{"compound": "amorphous mixed oxide of indium, gallium and zinc in the atomic proportions 3:2:1", "system": "O atom (bonded to 3 In and 1 Ga; 3.17 Å from the defect) at interstitial H (charge -1; as H on metal; nearest metals Zn at 1.6 Å, In at 1.9 Å, In at 2.8 Å, Ga at 3.1 Å and In at 3.4 Å)", "method": "r2SCAN", "remark": "such values missed their lab check; a learned potential made the glass; usually not the lowest form at this charge; includes a lasting rearrangement of the glass", "oxygen-17 quadrupolar coupling C_Q [MHz]": -2.66, "electric-field-gradient (EFG) asymmetry η": 0.68}
{"compound": "gas-phase reaction Mo(Me-amd)3 + NH3 → Mo(NH2)(Me-amd)2 + HMe-amd", "system": "Me-amd: N,N'-dimethylacetamidinato", "method": "transition-state theory on ωB97M(2)//PBE0-D3(BJ)", "remark": "not checked against measurements; the saddle lies below the separated products; a ground state's spin is unsure; the reactants first form a complex; the barrier from the reactants' complex may be much higher", "decadic logarithm of the rate per molecule (s⁻¹) at T = 200 °C with 100 Pa of the co-reactant": -2.4, "decadic logarithm of the rate per molecule (s⁻¹) at T = 300 °C with 100 Pa of the co-reactant": -0.3, "decadic logarithm of the rate per molecule (s⁻¹) at T = 400 °C with 100 Pa of the co-reactant": 1.2}